## GeH(CF3)(g) dissociating to GeH(g) and CF3(g)
r²SCAN-D4//ωB97X-D3(BJ) results
remark: not checked against measurements
BDE at 0 K: 2.50 eV

## O(ads) on Ru(0001) predosed with O to 10.1 atoms per nm², 1.59 nm² surface supercell
rev-vdW-DF2 results
remark: this method missed its lab check on clean surfaces
energy of formation from H2O(g) and H2(g): 0.16 eV

## TiN(111) covered by 2/3 ML O + 1/3 ML OH, both on the N sites that continue the bulk lattice, Hf atom (bonded to 4 F, and to O of the surface) of intact adsorbed HfF4, surface coverage 1.08 nm⁻²
r²SCAN ΔSCF on r²SCAN+rVV10 geometries results
remark: not checked against measurements; an idealized termination; less sure for a transition metal in a compound
E_B(Hf 4f7/2) + Φ(adsorbate-free surface) − E_B(Hf 4f7/2 of Hf bonded to 4 F in gas-phase HfF4): -4.15 eV
initial-state component of the Hf 4f7/2 XPS chemical shift with respect to Hf coordinated by 4 F in gaseous HfF4, after addition of the adsorbate-free substrate's work function: -1.26 eV
Hf 4f7/2 binding-energy shift due to final-state effects, relative to hafnium bonded to 4 fluorine atoms in gaseous HfF4, after adding the work function of the surface without adsorbates: -2.89 eV

## antipolar orthorhombic (Pbca) Hf0.5Zr0.5O2 with La on 12.5% of the cation sites and Nb on 12.5% of the cation sites, stress-free, one quasi-random Hf12Zr12La4Nb4O64 cell
r²SCAN+rVV10 results
remark: not checked against measurements
min(a_pc, b_pc, c_pc): 5.079 angstrom
second-longest pseudocubic lattice parameter: 5.132 angstrom
long-axis lattice parameter of the pseudocubic cell: 5.280 angstrom

## amorphous In-Ga-Zn oxide (In:Ga:Zn = 1:3:2), O atom (bonded to 1 Ga and 2 Zn at 1.81 to 1.92 Å), defect-free, quenched sample 7
r2SCAN meta-GGA results
remark: such values missed their lab check; a learned potential made the glass
¹⁷O quadrupole coupling C_Q (eQV_zz/h): 5.74 MHz
EFG asymmetry parameter η: 0.34

## diamond cubic Si, vacancy–H defect pair (V_Si–H_i), charge -1, spin 1, about C3v symmetry, nucleus: Si with 3 Si at 2.34 to 2.37 Å, with the most spin, mean of 3 alike
DD-PBE0 on HSE06 geometries results
remark: the ground state is unsure; the isotropic part lacks core polarization
²⁹Si isotropic hyperfine coupling constant: -207 MHz
²⁹Si anisotropic hyperfine parameter b (with A∥ = a + 2b): -17.2 MHz

## low-density non-crystalline InGaZnO4 (mass density 5.53 g/cm³), Ga atom (bonded to 4 O; 3.80 Å from the defect) at interstitial H (charge -1; as H on metal; nearest metals Zn at 1.7 Å, Zn at 1.7 Å, Ga at 3.3 Å, Zn at 3.5 Å and In at 3.7 Å)
r2SCAN meta-GGA results
remark: not checked against measurements; a learned potential made the glass; usually not the lowest form at this charge; without the cell's charged background, about 0.2 eV higher per unit of positive charge; with the core hole its sign may differ
initial-state Ga 1s core-level shift (CLS) from the mean Ga binding energy in the defect-free film: -0.68 eV
Ga 1s binding energy shift in the initial-state approximation, relative to the same atom without the defect: 0.00 eV

## lone Re atom on a substrate-free pristine 1T-HfS2 single layer
r²SCAN+rVV10 results
remark: this method missed its lab check; may not be converged; a second code binds it more weakly
adsorption energy at the most stable site, relative to the isolated atom (positive = bound): 3.84 eV
transition-state energy relative to the isolated atom, for passage through the sheet: -1.94 eV

## gas-phase reaction BCl2(NHiPr) → BCl2 + NHiPr
CCSD(T)//PBE0-D3(BJ) results
remark: not checked against measurements
bond-breaking enthalpy at 298 K: 549.0 kJ mol⁻¹

## cubic Rh in Fm-3m, freestanding (111) thin film (t = 0.66 nm), 3 ML, T = 300 K, I ∥ [10-1]
RPBE on rescaled r²SCAN geometries results
remark: not checked against measurements
width-normalized ballistic conductance at ΔE_F = -0.2 eV: 18.4 G₀/nm
width-normalized ballistic conductance at ΔE_F = -0.1 eV: 18.3 G₀/nm
width-normalized ballistic conductance at ΔE_F = +0.1 eV: 17.0 G₀/nm
width-normalized ballistic conductance at ΔE_F = +0.2 eV: 17.6 G₀/nm

## rutile GeO2, Si–vacancy defect pair (Si_Ge–V_Ge), ground-state configuration along the migration path
HSE06 hybrid DFT results
remark: a rival form or path lies close; not checked against measurements
lowest diagonal component of the elastic dipole tensor in its principal axes, for charge state -4 and a Fermi level at the valence band edge (positive if it swells the crystal): 3.7 eV
second-largest principal value of the elastic dipole tensor P_ij at q = -4 with the Fermi level at the valence band edge (positive sign for expansion): 8.6 eV
P_max(q = -4, E_F = E_VBM), largest eigenvalue of the elastic dipole tensor (positive = expansion): 13.2 eV

## restructured a-SiO2 with F after adsorption of 2.8 HF molecules per nm², reaction HF(g) → HF(surface, split or whole), surface unit cell of 1.45 nm²
r²SCAN+rVV10 results
remark: not checked against measurements; a rebuilt layer, which a real surface needn't reach; one patch of a glass that a learned potential made
coverage-averaged reaction energy, 0 → this coverage: -0.79 eV
mean energy change of the reaction on going from 1.4 nm⁻² to this coverage: -0.65 eV

## 1H-TaS2 monolayer, free-standing, with one top-side S point vacancy and one Sc atom, transition state for permeation through the layer
rev-vdW-DF2 results
height relative to the layer mid-plane (negative below): -0.17 angstrom
Bader charge on the Sc atom: 1.56 e
m_Hirshfeld(Sc): 0.00 μ_B
total spin magnetic moment: 0 μ_B
shortest Sc-S distance: 2.39 angstrom
shortest Sc-Ta distance: 3.03 angstrom

## gas-phase reaction Mo(NtBu)2(OH)2 → Mo(NtBu)2(OH) + OH
ωB97M(2)//PBE0-D3(BJ) results
remark: not checked against measurements
bond-breaking enthalpy at 298 K: 431.2 kJ mol⁻¹

## a-In–Ga–Zn–O with cation ratio In:Ga:Zn = 1:2:1, Zn atom (bonded to 5 O at 1.92 to 2.32 Å), defect-free, melt-quenched sample 2
r2SCAN meta-GGA results
remark: such values missed their lab check; a learned potential made the glass
⁶⁷Zn quadrupolar coupling constant C_Q: 28.4 MHz
EFG asymmetry parameter η: 0.71

## a free-standing (001) film of 2 cation layers cut from tetragonal (P42/nmc) Hf0.5Zr0.5O2, indexed on a 3.6 × 3.6 × 5.2 Å cell, Hf and Zr in alternate planes, with 2 × (O replaced by 2 F) on each face per 26 Å² cell
r²SCAN on r²SCAN+rVV10 geometries results
remark: not checked against measurements; the film left that phase as it relaxed, and what it became depends on the search
excess energy normalised to surface area, averaged over both sides, taking the crystal and free HF and H2O at 0 K as zero: -1.521 J m-2
energy with respect to the bulk monoclinic (P21/c) phase and isolated HF and H2O molecules at 0 K: -1103.0 meV per cation
magnitude of the vacuum potential step across the slab: 0.00 eV

## acac-release step SiH3OC(CH3)(CHC(CH3)(O))* ⟶ acac* + SiH3* at the Mo(111) surface, acac: acetylacetonate
optB88-vdW//rev-vdW-DF2 results
remark: the same calculation in rev-vdW-DF2 missed its lab check; a lower, chelated state may have been missed; it probably has a faster way to split; only an estimate, as no saddle converged
reaction barrier measured from the adsorbed reactant: 0.04 eV

## gaseous Co(SiCl3)(CO)4, name: tetracarbonyl(trichlorosilyl)cobalt
ωB97M-V//ωB97X-D3(BJ) results
Co(3d) character of the attached electron's orbital at the anion's equilibrium geometry: 31 %
C(2p) character of the attached electron's orbital at the anion's equilibrium geometry: 24 %
O(2p) character of the attached electron's orbital at the anion's equilibrium geometry: 14 %
C(2s) character of the attached electron's orbital at the anion's equilibrium geometry: 10 %
Si(3s) character of the attached electron's orbital at the anion's equilibrium geometry: 8 %
Cl(3p) character of the attached electron's orbital at the anion's equilibrium geometry: 5 %

## gas-phase ion-pair formation e⁻ + Ga(tBu)3 → Ga(tBu)2⁻ + tBu⁺ + e⁻
PBE0-D3(BJ)//ωB97X-D3(BJ) results
remark: not checked against measurements
thermochemical threshold E_th(0 K): 8.02 eV

## MnP-type PdSi(010) with random on-lattice roughness from 0.5 ML of self-adatoms, averaged over 2 configurations, surface cell area 137 Å²
r2SCAN meta-GGA results
remark: not checked against measurements
fraction of reflected electrons with conserved in-plane wavevector: 0.39
fraction of electrons reflected into a different band: 0.61

## amorphous MoO3 surface bearing 4.1 OH groups per square nanometer, a model of the native oxide on Mo metal, reaction [C4H9S]* + MoO2Cl2 → Cl* + [C4H9S]MoO2Cl at a full inhibitor layer of butanethiol (bound by BuSH + OH* → C4H9S* + H2O; 4.1 per nm²), less one molecule per cell,, 1.46 nm² supercell, gas pressure 10 Pa
transition-state theory on r²SCAN+rVV10 results
remark: not checked against measurements; from a constrained structure, not a true saddle; one patch of a glass that a learned potential made; with estimated vibrations
base-10 logarithm of the Arrhenius A factor for reaction from the adsorbed precursor state in s⁻¹ at 400 °C: 13.2
log10(k/s⁻¹) from the adsorbed state at 400 °C: 4.0

## dissociation step Mo(NH3)F5(ad) → MoF5(ad) + NH3(ad) on β-Mo2N(001) with mixed Mo/N termination
r²SCAN+rVV10//rev-vdW-DF2 results
remark: this method puts whole depositions too far uphill; may include the slab's own magnetism; the program warned about an electronic state
energy of reaction with all species adsorbed separately: -1.81 eV

## wurtzite-structure GaN containing 16.7 at.% magnesium and 16.7 at.% hafnium relative to total cations, (0001) film, ε_xx = ε_yy = -2%, single SQS cell (Ga32Mg8Hf8N48)
r2SCAN meta-GGA results
remark: not checked against measurements
longitudinal wave velocity along the c axis at constant electric displacement: 6.87 km/s

## CsCl-type AuLu
PBEsol + Boltzmann transport with electron-phonon scattering results
remark: the same calculation in r2SCAN missed its lab check on Hall coefficients for a constant mean free path
normal Hall coefficient at 295 K (low field, negative for n-type conduction): 0.868 ×10⁻¹⁰ m³/C
Hall mobility limited by electron-phonon scattering at T = 295 K: 4.9 cm2/V·s